First-principles data

Task: estimate the rev-vdW-DF2 result for the surface step IrF6* + B* → IrF5* + BF* on the (211) face of iridium.
Answer: Ir-F distance in the transition state (breaking bond) 2.01 Å, F-B distance in the transition state (forming bond) 2.52 Å, magnitude of the transition state's imaginary frequency (rigid slab) 43 cm-1, net Bader charge on the adsorbate in the transition state -0.84 e and zero-point correction to the forward barrier -0.01 eV

Task: estimate the rev-vdW-DF2 result for the reaction Al(C2H5)2* + IrF6* → Al(C2H5)2F* + IrF5* on Al/Ir-terminated IrAl(110).
Answer: Ir-F distance in the transition state (breaking bond) 2.65 Å, Al-F distance in the transition state (forming bond) 4.24 Å, magnitude of the transition state's imaginary frequency (rigid slab) 134 cm-1, net Bader charge on the adsorbate in the transition state -1.61 e and zero-point correction to the forward barrier -0.12 eV